Crystal	Functional	Remark	Breaking Hf-N bond distance at the TS [angstrom]	N-H separation at the saddle point for the nascent bond [angstrom]	Magnitude of the imaginary vibrational wavenumber at the saddle point, slab kept rigid [cm^-1]	q_Bader(ads) at the TS [e]	Zero-point vibrational energy correction to the forward reaction barrier [eV]
the reaction Hf(N(CH3)2)3(NH)* + H* → Hf(N(CH3)2)2(NH)* + HN(CH3)2* on Hf/N-terminated HfN(100)	rev-vdW-DF2	a much lower path may exist	2.90	1.41	1253	-0.64	0.03